At the HSE06 on r2SCAN geometries level, an O atom (bonded to 1 In and 2 Ga; 2.65 Å from the defect) at interstitial H (charge +1; as a hydroxyl; nearest metals Ga at 2.3 Å, Ga at 2.5 Å, Ga at 2.6 Å, Ga at 3.0 Å and Ga at 3.2 Å) in amorphous InGaO_x (In/Ga = 1/5) (remark: such values missed their lab check; a learned potential made the glass; the sign means little, as η is near 1) shows a ¹⁷O quadrupole coupling constant (C_Q) of -5.02 MHz.
According to r²SCAN, a Zn atom (bonded to 4 O; 3.41 Å from the defect) at an O vacancy holding two H (charge 0; as two H on metals; the missing O was bonded to 1 In and 3 Zn; nearest metals Zn at 1.8 Å, In at 1.9 Å, Zn at 2.0 Å, Zn at 3.2 Å and Zn at 3.2 Å) in low-density a-InGaZnO₄ model with ρ = 4.75 g·cm⁻³ (remark: such values missed their lab check; a learned potential made the glass; includes a lasting rearrangement of the glass) has a QCC C_Q for Zn-67 of 27.0 MHz and an electric field gradient asymmetry parameter of 0.72.
According to harmonic transition-state theory on RPBE//rev-vdW-DF2, the reaction Al(N(CH3)2)(acac)* → Al(N(CH3)2)* + acac* on Al/Cu-terminated θ-CuAl2(101) (acac: acetylacetonate) (remark: DFT didn't follow the whole path) has a 200 °C forward rate constant, log10(k/s⁻¹) of 0.7, a 300 °C forward rate constant, log10(k/s⁻¹) of 2.9, a 400 °C forward rate constant, log10(k/s⁻¹) of 4.5 and a log10 of the site-normalized backward rate constant in s⁻¹ at unit coverages, 300 °C of 4.7.
According to r2SCAN+rVV10, a Cl atom (in Cl2HO3Si; bonded to Si; one of 2 alike) of the adsorbed product of the step O-SiHCl2* + O3 → O-SiCl2(OOOH)* (earlier: SiHCl3 binds at O-H and loses Cl as HCl) on (101) surface of α-cristobalite SiO₂ with a single-silanol density of 4.9 nm⁻² (at a coverage of 0.61/nm²) (remark: the product may have lower forms) has a d(Cl–Si) of 2.01 angstrom and a height z (z = 0 at the top heavy atom of the adsorbate-free surface) of 2.7 angstrom.
At the PBEsol on HSE06 geometries level, Cr on Al's site in wurtzite AlN (P63mc) (charge +1, spin 1, about C3v symmetry, nucleus: Al with 4 N at 1.87 to 1.94 Å, 3.07 Å from the atom with the most spin, mean of 3 alike) (remark: the isotropic part lacks core polarization) shows an a_iso(²⁷Al) of 10.0 MHz and a ²⁷Al dipolar hyperfine coupling b (A_∥ = a_iso + 2b) of 1.11 MHz.
According to DD-RSH-CAM, an In atom occupying an Al lattice site in rhombohedral LaAlO₃ (remark: a further charge may be stable) has a lowest value of q among the stable charge states of 0.00 e.
According to r2SCAN+rVV10, a free-standing (110) film of 6 cation layers cut from rutile (P42/mnm) TiO2 (2×1 cell, bare, doped with 2 Ga for Ti and 1 O vacancy per 38 Å² cell, dopants in the middle layers) (remark: not checked against measurements) has an avg. effective CN of Ga of 4.8, a ⟨d_bond⟩ of Ga of 1.897 angstrom, a mean Bader charge q_B of gallium of 1.96 e, a distance between the two closest Ga atoms of 2.65 angstrom, a shortest Ga–V_O distance of 2.19 angstrom and an average bond vector change in regions remote from the dopants of 0.02 angstrom.
At the binary-encounter-Bethe (BEB) theory on G0W0 levels//ωB97X-D3(BJ) level, gaseous SF2Br (name: bromodifluorosulfur) (remark: not checked against measurements) shows an electron-impact TICS at 12 eV of 0.0881 Å², an electron-impact TICS at 15 eV of 0.879 Å², an electron-impact TICS at 20 eV of 2.69 Å², an electron-impact TICS at 30 eV of 5.59 Å², an electron-impact TICS at 50 eV of 8.32 Å² and an electron-impact TICS at 70 eV of 9.16 Å².
According to rev-vdW-DF2, an ordered monolayer of the thiol C11H24OS (R-SH → RS* + H*, R = 11-hydroxyundecyl, H* on a surface anion) on unpassivated (110) face of rutile-structured TiO₂ (remark: this kind of calculation missed its lab check; sensitive to the slab's thickness; at one density or more, not every molecule is bonded to the surface; at one density or more, protons moved, so the layer isn't quite the equation's product) has a surface coverage that minimizes the energy per molecule (out of 2.61, 3.49 and 5.23) of 3.49 molecules/nm².
According to r2SCAN with half a core hole, an O atom (neighbours Ga at 2.04 Å (which has 5 O), In at 2.15 Å (6 O), In at 2.18 Å (6 O), In at 2.22 Å (6 O)) in amorphous InGaO_x (In/Ga = 3/1) (pristine structure from quench run 5, 1 eV line broadening, absolute energy scale set by the measured peak of ZnO) (remark: such values missed their lab check; a learned potential made the glass) has an O K-edge absorption onset at a cross section of 0.25 Mb of 531.68 eV, an intensity-weighted mean energy of the O K-edge absorption (528–548 eV) of 538.72 eV, an O K-edge XAS peak position (1st of 3 peaks) of 533.9 eV, an energy position of oxygen K-edge XANES peak 2 of 3 of 537.1 eV and an energy position of peak 3 of 3 in the O K-edge absorption spectrum of 539.7 eV.
According to r2SCAN+rVV10, a bilayer of α-In2Se3-type Al2Se3 (fourfold side down) on α-In2Se3-type Al2Se3 (fourfold side up) midway between AcBbA BcCaB and AcBbA CaAbC stacking (registry given bottom first, anions in caps) (remark: not checked against measurements) has a relative stacking energy ΔE (reference: AcBbA BcCaB) of 13.10 meV per unit cell and a spacing of the atomic planes bounding the van der Waals gap of 3.503 angstrom.
At the r2SCAN-D4/SMD//B3LYP-D4 level, the aqueous cleavage of the Sn-O bond of Sn(CH₃)₂(OH)-OSn(OH)₂CH₃ (a cluster model of a tin-oxo resist) by OH⁻ (3 additional explicit water molecules, 1 M etchant, hydrolysis) (remark: this method missed its lab check; includes the metal's uptake of water; the metal may hold too few waters; forms with a further bridge, which can be much lower, were left out) shows a Gibbs free energy of association of the separated reactants into the reactant complex at 25 °C of -34.9 kJ/mol and a relative Gibbs energy of the post-reaction complex (25 °C, separated reactants as zero) of -28.7 kJ/mol.
At the LAK on r2SCAN geometries level, a Ga atom (bonded to 6 O; to 5 O without the defect; 3.89 Å from the defect) at an O vacancy holding one H (charge -1; as H on metal; the missing O was bonded to 2 In and 2 Ga; nearest metals Ga at 1.8 Å, In at 2.4 Å, Ga at 2.5 Å, In at 3.1 Å and In at 3.3 Å) in amorphous oxide with a metal composition of In:Ga:Zn = 2:3:1 (remark: such values missed their lab check; a learned potential made the glass; it may ionize in a larger cell; metals trap two of the electrons, and in HSE06 such forms are almost never as stable as charge +1) shows a ⁷¹Ga quadrupolar coupling constant C_Q of 10.9 MHz.
According to r²SCAN, an O atom (neighbours Ga at 1.83 Å (which has 4 O), Ga at 1.94 Å (4 O), Ga at 2.09 Å (5 O); 3.92 Å from the defect) at an O vacancy (charge +1; the missing O was bonded to 4 Ga; nearest metals Ga at 1.8 Å, Ga at 2.0 Å, Ga at 2.2 Å, Ga at 2.4 Å and Ga at 3.0 Å) in amorphous GaZnO_x (Ga/Zn = 5/1) (remark: not checked against measurements; a learned potential made the glass; this form is never the stable one in HSE06) has a ¹⁷O isotropic hyperfine coupling constant of -116 MHz, a smallest-magnitude ¹⁷O A-tensor principal component of -105 MHz, a principal ¹⁷O hyperfine coupling constant of intermediate magnitude of -106 MHz and a largest-magnitude ¹⁷O A-tensor principal component of -135 MHz.
At the HSE06 ΔSCF on r2SCAN geometries level, an O atom (neighbours Ga at 1.89 Å (which has 5 O), Zn at 2.07 Å (4 O), In at 2.13 Å (5 O); 2.5 Å from the defect) at interstitial H (charge -1; as H on metal; nearest metals In at 1.8 Å, Ga at 1.9 Å, Zn at 2.5 Å, Zn at 3.2 Å and In at 3.3 Å) in amorphous oxide with a metal composition of In:Ga:Zn = 2:1:3 (remark: not checked against measurements; a learned potential made the glass; usually not the lowest form at this charge; includes a lasting rearrangement of the glass; without the cell's charged background, about 0.2 eV higher per unit of positive charge) shows an O 1s core-level shift (CLS) from the mean O binding energy in the pristine film of -0.84 eV.
According to HSE06 on r2SCAN geometries, a Zn atom (neighbours O at 1.93, 1.96, 2.01 and 2.01 Å; nearest metal Zn at 2.68 Å; 3.13 Å from the defect) at an O vacancy holding one H (charge 0; as H on metal; the missing O was bonded to 1 In and 2 Zn; nearest metals Zn at 1.7 Å, Zn at 2.0 Å, In at 2.3 Å, Zn at 3.0 Å and Zn at 3.1 Å) in amorphous In-Ga-Zn oxide (In:Ga:Zn = 1:1:2) (remark: a learned potential made the glass; this form is never the stable one in HSE06) has an integrated s spin density within the atom's PAW sphere of 0.001 electrons, a spin-up minus spin-down p occupancy of the atom's PAW sphere of 0.001 electrons and a l = 2 spin population in the atom's PAW augmentation sphere of 0.001 electrons.